Computed values

trisodium vanadate (Na3VO4) [P-42_1c, tetragonal]
functional: HSE06
calculated least direct gap: 5.21 eV

Na4RbCsO3 [I4mm, tetragonal]
functional: r2SCAN
net magnetic moment: 0.00 μB per atom